Calculations on a neutral V_In center (site 5 of 7) in In7N2P2Sb3 (R3m) (42 atoms per supercell) with HISS yield an average DOS within approximately ±0.4 eV of the Fermi level of 0.226 states/eV per atom.